Simulation summary

With DFT-r2SCAN, we obtain for Y2ScInN4 in Cm (-1% biaxial strain in the (001) plane) a total energy per atom referenced to zero strain of 3.003 meV atom⁻¹ and an average in-plane stress (tensile positive) of -3.692 GPa.

With rSCAN, we obtain for KTaO3 in Pm-3m (+2% biaxial strain in the (001) plane) a total energy per atom referenced to zero strain of 14.81 meV atom⁻¹ and an average in-plane stress (tensile positive) of 9.257 GPa.

Calculations on PbSi5N8 in R-3m (+1.5% biaxial strain in the (0001) plane) with GFN1-xTB (tight binding) yield a total energy per atom referenced to zero strain of 6.106 meV atom⁻¹ and an average in-plane stress (tensile positive) of 6.558 GPa.

With Tersoff (force field), we obtain for zinc-blende GaN (under biaxial strain of +1.5% in the (001) plane) a total energy per atom referenced to zero strain of 4.038 meV atom⁻¹ and an average in-plane stress (tensile positive) of 3.767 GPa.

Calculations on GeScSbTe4 in I-4m2 (uniaxial [001] strain of +0.75%) with MACE-MPA-0 (machine-learned potential) yield a total energy per atom referenced to zero strain of 0.397 meV atom⁻¹ and a stress along the uniaxial loading direction (positive for tension) of 0.541 GPa.

With MACE-MPA-0 (machine-learned potential), we obtain for Sr3V2O8 in R-3m (+2.4% uniaxial strain along [0001], other dimensions held) a total energy per atom referenced to zero strain of 4.606 meV atom⁻¹ and a stress along the uniaxial loading direction (positive for tension) of 3.995 GPa.

Calculations on CaZn2Sb2 in P-3m1 ((0001) biaxial strain, ε∥ = +3%, ε⊥ = 0) with PET-MAD-S 1.6 (machine-learned potential) yield a total energy per atom referenced to zero strain of 16.28 meV atom⁻¹ and an average in-plane stress (tensile positive) of 3.186 GPa.

Calculations on rhombohedral LaAlO3 in R-3c (+2% biaxial strain in the (0001) plane, other dimensions held) with DFT-PBEsol (remark: doubtful) yield a total energy per atom referenced to zero strain of 11.87 meV atom⁻¹.

With PET-OMat-S (machine-learned potential), we obtain for Zr2GeSiO8 in P-4m2 ((100) biaxial strain, ε∥ = +3%, ε⊥ = 0) a total energy per atom referenced to zero strain of 27.62 meV atom⁻¹ and an average in-plane stress (tensile positive) of 5.604 GPa.

Calculations on Ge3Si3N8 in P-6 ((0001) biaxial strain, ε∥ = +1.5%, ε⊥ = 0) with PET-OMat-S+D3(BJ) (machine-learned potential) yield a total energy per atom referenced to zero strain of 7.669 meV atom⁻¹ and an average in-plane stress (tensile positive) of 7.040 GPa.

With DFT-PBEsol, we obtain for ScInN2 in P4/mmm (+1% uniaxial strain along [001]) a total energy per atom referenced to zero strain of 0.789 meV atom⁻¹ and a stress along the uniaxial loading direction (positive for tension) of 2.268 GPa.

With PET-OMat-S (machine-learned potential), we obtain for NiO in R-3m (uniaxial [11-20] strain of +3%, laterally clamped) a total energy per atom referenced to zero strain of 7.711 meV atom⁻¹ and a stress along the uniaxial loading direction (positive for tension) of 8.770 GPa.

Calculations on LiMg2Pt in Fm-3m (under biaxial strain of +1% in the (111) plane) with PET-OMAD-S (machine-learned potential) yield a total energy per atom referenced to zero strain of 1.577 meV atom⁻¹ and an average in-plane stress (tensile positive) of 1.556 GPa.

Calculations on Ti2NbVSi4 in Pmmm (under biaxial strain of +3% in the (001) plane) with PET-MAD-S 1.6 (machine-learned potential) yield a total energy per atom referenced to zero strain of 13.06 meV atom⁻¹ and an average in-plane stress (tensile positive) of 4.767 GPa.

With DFT-PBE, we obtain for PbSiC2 in P3m1 (under biaxial strain of -3% in the (0001) plane) a total energy per atom referenced to zero strain of 28.66 meV atom⁻¹ and an average in-plane stress (tensile positive) of -11.21 GPa.

With DFT-PBEsol, we obtain for Al3P2As in P3m1 (uniaxial [0001] strain of -1%) a total energy per atom referenced to zero strain of 0.998 meV atom⁻¹ and a stress along the uniaxial loading direction (positive for tension) of -1.464 GPa.